DFT results

With DFT-PBEsol, we obtain for Zr5C2N3(100) [C2/m] (7.3 Å thick layer) a surface energy of 2.11 J/m². With DFT-PBEsol, we obtain for NiPdFeMn(110) [Pmm2] (4.3 Å thick layer) a mean distance to the nearest neighbour of 2.408 Å, a distance between the film's outermost nuclei of 2.406 Å and a shortest distance between two atoms of 2.323 Å. Calculations on the point defect As_Te (site 3 of 4) in Cd3SeTe2 [P3m1] (1 in every 12 substituted) with DFT-PBEsol yield a lattice constant a of 4.461 Å, a lattice constant c of 22.11 Å, a mean distance from the doped site to its 4 nearest neighbours of 2.577 Å and a change in volume per atom of -1.289 %. With MS2, we obtain for Ti2HfN3 [R32] a density of states within about 0.4 eV of the Fermi level of 0.529 states/eV per atom, a spin polarisation near the Fermi level of 25.64 % and a largest spin moment on one atom of 0.504 μB. Calculations on ordered Sr0.25Ca0.75O [C2/m] with rigid-ion Morse (force field) (remark: without LO-TO splitting) yield a top optical phonon of 534 cm⁻¹. With DFT-PBE, we obtain for ZnGePAs [R3m] a lattice constant a of 3.996 Å and a lattice constant c of 19.34 Å. With r2SCAN+rVV10, we obtain for the (010) surface of Fe3Co2Ni [Cmmm] (5.8 Å film) (remark: doubtful: it includes the strain energy of another functional's geometry) a surface energy of 2.89 J/m². With DFT-PBE, we obtain for HgTe(110) [F-43m] (6.9 Å thick layer) (remark: doubtful: it includes the strain energy of another functional's geometry) a surface energy of 0.13 J/m². With PBE+D3(BJ), we obtain for the (11-20) surface of CuZnSe2 [R3m] (7.8 Å film) (remark: doubtful: it includes the strain energy of another functional's geometry) a surface energy of 0.65 J/m². With DFT-PBE, we obtain for GaCsS2-mC16(001) [C2/c] (5.5 Å thick layer) an electron affinity of 2.20 eV. With DFT (LDA), we obtain for the point defect W_Hf in ordered Hf0.5Ti0.5N [P4/mmm] (25% W-doped) a density of states within about 0.4 eV of the Fermi level of 0.365 states/eV per atom. With DFT-PBEsol, we obtain for PtPdGe2 [Pmn21] a density of states within about 0.4 eV of the Fermi level of 0.277 states/eV per atom and an energy of mixing from PtGe and PdGe in the Pnma structure of -11.16 meV/atom. With DFT-PBE, we obtain for a neutral Zn vacancy (site 3 of 4) in MgZn4O5 [Cm] (30-atom cell) a mean outward shift of the defect site's first shell of neighbours of 0.228 Å and a largest shift of a host atom of 0.252 Å. With DFT-PBE, we obtain for the point defect As_Se in ferroselite (FeSe2) (1 in every 16 substituted) a substitution energy of 0.36 eV. With rev-vdW-DF2, we obtain for SnHf2S6 [C2/m] a hole mass (harmonic mean over directions) of 0.654 m_e. With PBE+D3(BJ), we obtain for the point defect Sn_Si in alpha-hexacelsian (Al2BaSi2O8) (1 in every 6 substituted) (remark: doubtful: it includes the strain energy of another functional's geometry) a substitution energy of 5.40 eV.